{"formula": "Cd4ZnSSe4", "sg": "R3m", "case": "(11-20) surface, 4.2 Å film", "xc": "HSE06", "computed bandgap [eV]": 2.90}